Computed values

Within PBEsol, Ga2PtZr(0 0 1) (#62) (film 19.7 angstroms in thickness) is found to have an E_surf of 2.01 J m⁻².

Within PBEsol+U, AgCuNa4Cs2O4 (#65) is found to have a cell volume per atom of 18.0 Å³/atom.

Within vdW-DF, the (010) surface of Ta2NbAsP2 (Amm2) (10.0 Å film) is found to have a density of electronic states g(E) within roughly 0.2 eV on either side of the Fermi level of 0.335 states/eV per atom.

A neutral Ni vacancy (4-fold site) in AgNi5Te8 (I-4m2) (28-atom cell) was studied in PBEsol+DMFT, where its largest paramagnetic-state d-shell local moment at long times equals 0.110 μ_B and its maximum instantaneous local moment of a d shell equals 1.018 μ_B.

A neutral Au-on-Sc antisite (14-fold site) in Sc3CoAu2 (P4/mmm) (24-atom cell, from the pure elements) was studied in r2SCAN, where its ΔEf equals 0.97 eV.

Within r2SCAN+SOC, PtRhMo (#107) is found to have a cell volume per atom of 14.7 Å³/atom.

The point defect Ga_B in Pd2B (#58) (site fraction 1/8) was studied in PBEsol, where its energy of substitution equals 0.75 eV.

Al3Ga2As3Sb2(1 0 0) (#119) (film 6.2 angstroms in thickness) was studied in HSE06, where its electron affinity (EA) equals 4.71 eV.

CuEuOSe(1 0 0) (#129) (film 3.9 angstroms in thickness) was studied in BEEF-vdW, where its density of electronic states g(E) within roughly 0.2 eV on either side of the Fermi level equals 1.266 states/eV per atom, its spin polarization ratio near the Fermi energy equals 88.04 % and its largest on-site spin moment equals 6.258 μ_B.

Within mBEEF, GaAuTe3(0 1 0) (#2) (film 12.8 angstroms in thickness) is found to have an electron affinity (EA) of 4.77 eV.

Within r2SCAN+rVV10, I substituting for Cl in cubic perovskite TlMnCl3 (Pm-3m) (1 in 18) (remark: doubtful: it includes the strain energy of another functional's geometry) is found to have an energy of substitution of 1.27 eV.

Within HSE06, the point defect In_Al in AlZn2Ag4 (#65) (site fraction 1/4) (remark: doubtful) is found to have a density of electronic states g(E) within roughly 0.4 eV on either side of the Fermi level of 0.237 states/eV per atom.

Ta2Zr(10-10) (#194) (film 4.8 angstroms in thickness) was studied in LDA (remark: doubtful: it includes the strain energy of another functional's geometry), where its E_surf equals 2.42 J m⁻².

Within HSE06, the point defect Li_Mg (site 2 of 2) in ZnMg3O4 (#15) (site fraction 1/12) (remark: doubtful: it includes the strain energy of another functional's geometry) is found to have an energy of substitution of 4.01 eV.

The point defect Mg_Mo in WC-type MoN (site fraction 1/27) was studied in r2SCAN (remark: doubtful), where its energy of substitution equals -1.84 eV.

Within rVV10, a sheet of NbZrHf2S8 (#6) (1 monolayer) is found to have a work function Φ of 5.58 eV.